At the DFT-PBE level, Ge5 Rb1 Sr4 [No. 63] shows a net spin moment of 0.00 μ_B/atom.

According to DFT-r2SCAN, Ba1 H3 Na1 [No. 74] has a volume of 15.9 Å^3/atom.

According to r2SCANh, ScAlCO [P63mc] has a computed minimum direct energy gap of 3.37 eV and a ρ_calc of 3.60 g cm⁻³.

At the learned potential, on a structure that it relaxed and DFT didn't level, the (101) surface of Co2P [Pnma] shows a carbon adsorption energy predicted by a machine-learning interatomic potential on a structure optimised by the potential rather than by DFT of 2.11 eV, a MLIP adsorption energy of CH3 at the MLIP-relaxed geometry, without DFT relaxation of 0.19 eV and a MLIP adsorption energy of C relative to that of CH3 (MLIP-relaxed structure, no DFT relaxation) of 1.92 eV.

According to DFT-r2SCAN, Cu3Au-type TiPt3 has a net spin moment of 0.00 μ_B/atom.

At the learned potential, on a structure that it relaxed and DFT didn't level, an Au2 Ho2 Ni1 Sb2(001) slab [No. 115] shows a carbon adsorption energy predicted by a machine-learning interatomic potential on a structure optimised by the potential rather than by DFT of 3.24 eV, a MLIP adsorption energy of CH3 at the MLIP-relaxed geometry, without DFT relaxation of 0.72 eV and a MLIP adsorption energy of C relative to that of CH3 (MLIP-relaxed structure, no DFT relaxation) of 2.51 eV.

According to DFT-r2SCAN, Cu1 Ni1 Si1 [No. 194] has a net spin moment of 0.00 μ_B/atom.

According to r2SCAN+rVV10, a defect chalcopyrite cadmium selenogallate(102) slab has an ionisation energy I at the semilocal level of 6.33 eV and an electron affinity (semilocal DFT) of 4.31 eV.

At the r2SCAN+rVV10 level, Ag1 I1 Te3 [No. 53] shows a ρ_calc of 6.01 g cm⁻³, a signed distance to the hull of all other phases (positive above) of 2 meV/atom and a crystal binding energy relative to isolated atoms of 2.54 eV atom⁻¹.

According to DFT-r2SCAN, Cu: the Cu(111) surface with 2 Si and 2 H added, structure 59b7ce has an E − E_initial of -1.41 eV.

According to DFT-r2SCAN, a B2 VMn(211) slab has a workfunction of 3.93 eV.

At the DFT-r2SCAN level, the (100) surface of CaPtAlSi2 [I4mm] shows a workfunction of 4.08 eV.

At the r2SCAN level, SnSe, doped with 10^18.65 cm⁻³ Na, grown at 430 °C with anion share 1 shows a log10 of the p-type carrier density in 1/cm³ of 19.83, an EA − EV of 0.00104 eV, a compensating charge density (log10 of the value in cm⁻³) of 12.75, a decimal logarithm of the solubility in atoms per cubic centimetre of 20.25 and a supersaturation of the dopant of -0.319 eV.

According to DFT-r2SCAN, a Cu1 Sb2 Ti5(101) slab [No. 140] has a workfunction of 3.79 eV.

According to the study of a defect (r2SCAN+rVV10, against HSE06's band edges, with one trapped carrier's self-interaction removed), a H_{i} center in rubidium germanium triiodide [No. 19] has a defect formation energy for a midgap Fermi level, minimized over the allowed atomic chemical potentials of 1.20 eV.

At the DFT-r2SCAN level, O6 Rb2 Sn1 Te1 [No. 146] shows a net spin moment of 0.00 μ_B/atom.